DFT results

Q: What does MACE-MPA-0 (machine-learned potential) give for Ga₃SbAs₄ in P3m1?
A: The E_form is -0.17 eV/atom.

Task: estimate the vdW-DF3-opt1 result for ordered MoReS₃.₅Se₀.₅ in P3m1 (remark: doubtful: it includes the strain energy of another functional's geometry).
Answer: E_form -0.71 eV/atom

Q: What does AM05 give for K2N2F in C2/m?
A: The E_form is -1.35 eV/atom.

Task: estimate the LDA result for Hf8Pt in I4/mmm (remark: doubtful: it includes the strain energy of another functional's geometry).
Answer: E_form -0.13 eV/atom

Task: estimate the LDA result for FeAu in R-3m (spins ferromagnetic) (remark: doubtful: it includes the strain energy of another functional's geometry).
Answer: E_form 0.32 eV/atom

Task: estimate the rMS-RPBEl result for InPd₂Zn in Fm3̄m.
Answer: E_form -0.52 eV/atom

Q: What does MS-B86bl give for ZrTiFe2Ir2Ga2 in I-4 (remark: doubtful: it includes the strain energy of another functional's geometry)?
A: The E_form is -0.51 eV/atom.

Q: What does MACE-MPA-0 (machine-learned potential) give for Lu2NBi in P4/nmm?
A: The E_form is -1.30 eV/atom.